{"formula": "the reaction Ir(cyclo[CCHCHCHCH])(cod)* → Ir(cod)* + cyclo[CCHCHCHCH]* on Ir(100)", "case": "cod: 1,5-cyclooctadiene", "xc": "harmonic transition-state theory on optB88-vdW//rev-vdW-DF2", "remark": "the same calculation in rev-vdW-DF2 missed its lab check on barriers; only an estimate, as no saddle converged", "log10(k_rev/s⁻¹) at 300 °C, per site at unit coverages": 11.6}
{"formula": "TiSi₂(111) surface reaction Si₂H₆* → SiH₃SiH₂* + H* (C54 structure, Si-terminated slab, 5.9 at./nm² of preadsorbed I)", "case": "simulation cell of 1.36 nm² in the surface plane", "xc": "harmonic transition-state theory on optB88-vdW//rev-vdW-DF2", "remark": "the same calculation in rev-vdW-DF2 missed its lab check on clean surfaces' barriers; the surface itself rearranges; the layer rearranges into a higher form than its reference, and a lower one may exist; the layer has a lower arrangement that the search missed", "log10(k_rev/s⁻¹) at 300 °C, per site at unit coverages": 6.8}
{"formula": "the reaction CH3N(CH2)CH2CH(CH3)O* → CH3NCH2CH(CH3)O* + CH2* on Al/Cu-terminated θ-CuAl2(101)", "xc": "harmonic transition-state theory on r2SCAN+rVV10//rev-vdW-DF2", "remark": "the same calculation in rev-vdW-DF2 missed its lab check on barriers", "log10(k_rev/s⁻¹) at 300 °C, per site at unit coverages": -1.0}
{"formula": "AlH(CH₃)₂* ⟶ AlH(CH₃)* + CH₃* on Al/Sc-terminated Al₃Sc(111) with an Br areal density of 8.6 atoms per nm²", "case": "simulation cell of 1.16 nm² in the surface plane", "xc": "harmonic transition-state theory on rev-vdW-DF2", "remark": "this method missed its lab check on clean surfaces' barriers; an adsorbed state may be short-lived; no saddle, and the path may rise further", "log10(k_rev/s⁻¹) at 300 °C, per site at unit coverages": 7.0}
{"formula": "Si₂H₆* → SiH₃SiH₂* + H* step on Si-terminated NbSi₂(101̄2) at a N(CH₃)₂ precoverage of 3.9 nm⁻²", "case": "simulation cell of 1.53 nm² in the surface plane", "xc": "harmonic transition-state theory on optB88-vdW//rev-vdW-DF2", "remark": "the same calculation in rev-vdW-DF2 missed its lab check on clean surfaces' barriers; the surface itself rearranges; the layer rearranges into a higher form than its reference, and a lower one may exist; an adsorbed state may be short-lived", "log10(k_rev/s⁻¹) at 300 °C, per site at unit coverages": 5.9}
{"formula": "the reaction SiH3Cl* → SiH3* + Cl* on Ru/Si-terminated CsCl-type RuSi(110) precovered with 16.5 Ru per nm²", "case": "0.97 nm² cell", "xc": "harmonic transition-state theory on RPBE//rev-vdW-DF2", "remark": "the surface itself rearranges; the program warned about an electronic state; only an estimate, as no saddle converged; may be too fast, as any rise to the separated fragments isn't counted; a reactant or product has no intact minimum", "log10(k_rev/s⁻¹) at 300 °C, per site at unit coverages": -8.5}
{"formula": "reaction CoCp(CO)2* → Co(cyclo[CCHCHCHCH])(CO)2* + H* on Co(0001)", "xc": "harmonic transition-state theory on optB88-vdW//rev-vdW-DF2", "remark": "the same calculation in rev-vdW-DF2 missed its lab check on barriers; a ligand is bound by another atom than usual; an adsorbate's ring lies on the surface, and has nearly left its metal; a lower path, on which other bonds change too, may exist", "log10(k_rev/s⁻¹) at 300 °C, per site at unit coverages": 4.8}
{"formula": "NiSi(010) surface step SiFI₃(ad) → SiI₃(ad) + F(ad) (Ni/Si-terminated, cell edges b < a < c)", "xc": "harmonic transition-state theory on rev-vdW-DF2", "remark": "this method missed its lab check on barriers; an adsorbate has partly split; it probably has a faster way to split; only an estimate, as no saddle converged; a reactant or product has no intact minimum", "log10(k_rev/s⁻¹) at 300 °C, per site at unit coverages": 0.4}
{"formula": "reaction Rh(acac)(cod)* → Rh(cyclo[CH2CH2CHCHCH2CHCHCH])(acac)* + H* on Rh(211)", "case": "acac: acetylacetonate, cod: 1,5-cyclooctadiene", "xc": "harmonic transition-state theory on optB88-vdW//rev-vdW-DF2", "remark": "the same calculation in rev-vdW-DF2 missed its lab check on barriers; an adsorbate's ring lies on the surface, and has nearly left its metal", "log10(k_rev/s⁻¹) at 300 °C, per site at unit coverages": 0.8}
{"formula": "surface step SiIN(CH₃)₂* → N(CH₃)₂* + SiI* on molybdenum/silicon-terminated tetragonal MoSi₂(110)", "xc": "harmonic transition-state theory on RPBE//rev-vdW-DF2", "log10(k_rev/s⁻¹) at 300 °C, per site at unit coverages": 5.1}
{"formula": "reaction Al(N(CH₃)₂)2(EtCp)* → Al(N(CH₃)₂)2* + (EtCp)* on Al-terminated Ni₂Al₃(101̄1)", "xc": "harmonic transition-state theory on RPBE//rev-vdW-DF2", "log10(k_rev/s⁻¹) at 300 °C, per site at unit coverages": 2.9, "reactive sticking coefficient at 300 °C (log10)": -3.1}
{"formula": "the reaction SiH3Cl* → SiH2Cl* + H* on Ni-terminated δ-Ni2Si(100) (axes b < a < c) precovered with 5.7 Cl per nm²", "case": "1.05 nm² cell", "xc": "harmonic transition-state theory on rev-vdW-DF2", "remark": "this method missed its lab check on clean surfaces' barriers; the barrier may be too high, as the path starts above the reactants' lowest state", "log10(k_rev/s⁻¹) at 300 °C, per site at unit coverages": 7.7, "log10 of the reactive sticking coefficient at 300 °C, neglecting site blocking by the layer": 0.0}
{"formula": "the reaction MoCl5* → MoCl4* + Cl* on Si-terminated Mo3Si(110) precovered with 8.9 Si per nm²", "case": "1.35 nm² cell", "xc": "harmonic transition-state theory on r2SCAN+rVV10//rev-vdW-DF2", "remark": "the same calculation in rev-vdW-DF2 missed its lab check on clean surfaces' barriers; further bonds break past the saddle", "log10(k_rev/s⁻¹) at 300 °C, per site at unit coverages": 2.6, "reactive sticking coefficient at 300 °C (log10)": 0.0}
{"formula": "CH₃CH₂I(a) → CH₂CH₂I(a) + H(a) on the Mo(110) surface with a preadsorbed chlorine density of 8.9 atoms/nm²", "case": "simulation cell of 1.12 nm² in the surface plane", "xc": "harmonic transition-state theory on rev-vdW-DF2", "remark": "this method missed its lab check on clean surfaces' barriers; the layer rearranges into a higher form than its reference, and a lower one may exist; the barrier may be too high, as the path starts above the reactants' lowest state", "log10(k_rev/s⁻¹) at 300 °C, per site at unit coverages": 9.1}
{"formula": "the reaction dmap* → CH3N(CH3)CH2C(CH3)O* + H* on Al/Ni-terminated NiAl(110) precovered with 6.4 O per nm²", "case": "0.94 nm² cell, dmap: 1-dimethylamino-2-propoxide", "xc": "harmonic transition-state theory on RPBE//rev-vdW-DF2", "remark": "the surface itself rearranges; the layer rearranges into a higher form than its reference, and a lower one may exist; the barrier may be too high, as the path starts above the reactants' lowest state; the search may have missed a lower arrangement of the layer", "log10(k_rev/s⁻¹) at 300 °C, per site at unit coverages": 12.1}
{"formula": "elementary step *RuCl₂(CO)₃ + *Si(CH₃)₃ → *RuCl(CO)₃ + *SiCl(CH₃)₃ on the Ru(0001) surface", "xc": "harmonic transition-state theory on r2SCAN+rVV10//rev-vdW-DF2", "remark": "the same calculation in rev-vdW-DF2 missed its lab check on barriers; a ligand is bound by another atom than usual; an earlier saddle may be higher", "log10(k_rev/s⁻¹) at 300 °C, per site at unit coverages": 2.4}
{"formula": "Hf(CH₃)₂(a) + H(a) → Hf(CH₃)(a) + CH₄(a) step on the Si termination of HfSi(210) (axis lengths b < c < a)", "xc": "harmonic transition-state theory on rev-vdW-DF2", "remark": "this method missed its lab check on barriers; the saddle is only one stage's, and another may be higher; DFT didn't follow the whole path", "log10(k_rev/s⁻¹) at 300 °C, per site at unit coverages": 8.5}
{"formula": "surface dissociation step CH₃NCH₂* + * → CH₃NCH* + H* on Al/Ru-terminated RuAl(110)", "xc": "harmonic transition-state theory on rev-vdW-DF2", "remark": "this method missed its lab check on barriers", "log10(k_rev/s⁻¹) at 300 °C, per site at unit coverages": 7.2, "reactive sticking coefficient at 300 °C (log10)": 0.0}
{"formula": "the reaction Ir(CO)* → Ir* + CO* on Al/Ir-terminated IrAl(110) precovered with 6.8 Al(CH3) per nm²", "case": "1.02 nm² cell", "xc": "harmonic transition-state theory on rev-vdW-DF2", "remark": "this method missed its lab check on clean surfaces' barriers; the layer rearranges into a higher form than its reference, and a lower one may exist; the barrier may be too high, as the path starts above the reactants' lowest state", "log10(k_rev/s⁻¹) at 300 °C, per site at unit coverages": 4.6}
{"formula": "the reaction Si2H6* → SiH3SiH2* + H* on Co/Si-terminated CoSi(100) precovered with 2.6 acac per nm²", "case": "1.56 nm² cell, acac: acetylacetonate", "xc": "harmonic transition-state theory on r2SCAN+rVV10//rev-vdW-DF2", "remark": "the same calculation in rev-vdW-DF2 missed its lab check on clean surfaces' barriers; the slab's lower magnetic state isn't used", "log10(k_rev/s⁻¹) at 300 °C, per site at unit coverages": 7.3, "log10 of the reactive sticking coefficient at 300 °C, neglecting site blocking by the layer": -0.1}
{"formula": "Mo(NH₃)P_ads → MoP_ads + NH₃_ads on Mo₂N(001) (β phase, Mo/N surface termination)", "xc": "harmonic transition-state theory on optB88-vdW//rev-vdW-DF2", "remark": "the same calculation in rev-vdW-DF2 missed its lab check on barriers; the program warned about an electronic state", "log10(k_rev/s⁻¹) at 300 °C, per site at unit coverages": 7.0}
{"formula": "the reaction Al(iPr-amd)Cl2* → AlCl2* + iPr-amd* on Al/Cu-terminated η2-CuAl(001) (axes b < c < a)", "case": "iPr-amd: N,N'-diisopropylacetamidinate", "xc": "harmonic transition-state theory on RPBE//rev-vdW-DF2", "log10(k_rev/s⁻¹) at 300 °C, per site at unit coverages": 8.0, "reactive sticking coefficient at 300 °C (log10)": -12.5}
{"formula": "elementary step Si₃H₈* → SiH₃SiH₂* + SiH₃* over the Si termination of NiSi₂(111) in the presence of preadsorbed chlorine (8.7 atoms/nm²)", "case": "simulation cell of 1.15 nm² in the surface plane", "xc": "harmonic transition-state theory on RPBE//rev-vdW-DF2", "remark": "the surface itself rearranges; the layer rearranges into a higher form than its reference, and a lower one may exist; an adsorbed state may be short-lived; no saddle, and the path may rise further", "log10(k_rev/s⁻¹) at 300 °C, per site at unit coverages": 13.1}
{"formula": "reaction TaBr* → Ta* + Br* on Si-terminated TaSi₂(101̄2) precovered with 3.9 Cl per nm²", "case": "simulation cell of 1.53 nm² in the surface plane", "xc": "harmonic transition-state theory on r2SCAN+rVV10//rev-vdW-DF2", "remark": "the same calculation in rev-vdW-DF2 missed its lab check on clean surfaces' barriers; an adsorbed state may be short-lived; only an estimate, as no saddle converged", "log10(k_rev/s⁻¹) at 300 °C, per site at unit coverages": 6.5}
{"formula": "WO(C₂H₅)Cl₃* dissociation to WO(C₂H₄)Cl₃* + H* at the (110) surface of tungsten", "xc": "harmonic transition-state theory on RPBE//rev-vdW-DF2", "log10(k_rev/s⁻¹) at 300 °C, per site at unit coverages": -2.1}